Simulation summary

With hybrid DFT (HSE06), we obtain for a near-interface hydrogen interstitial in SiO2/Si(001) model 2 (7.0 Å from interface 2 into the Si, q = +1: bonded to 2 Si, q = -1: bonded to 1 Si) (remark: one site in one model; a metastable level; its depth differs with its charge; this method missed its lab check; includes rebonding) a vertical (Franck–Condon) transition level from charge state -1 to 0, above EV of Si of 0.35 eV, an ionic relaxation energy in charge state 0 after a vertical transition from charge state -1 of 0.33 eV and a configuration coordinate displacement ΔQ for the 0/-1 transition of 5.0 amu^½ Å.

With hybrid DFT (HSE06), we obtain for a Si vacancy near the interface of Al2O3 on Si(001) (1.8 Å into the Si from interface 2, the lower (001) face of Si against Al2O3, at a site bonded to 4 Si) (remark: one site in one model; a metastable level; includes a wider rearrangement of the stack; not converged with the cell's size; this method missed its lab check; includes rebonding) a vertical (Franck–Condon) transition level from charge state +2 to +1, above EV of Si of 1.53 eV, an ionic relaxation energy in charge state +1 after a vertical transition from charge state +2 of 1.08 eV, a vertical (Franck–Condon) transition level from charge state +1 to +2, above EV of Si of 0.03 eV, an ionic relaxation energy in charge state +2 after a vertical transition from charge state +1 of 0.43 eV and a configuration coordinate displacement ΔQ for the +2/+1 transition of 14.3 amu^½ Å.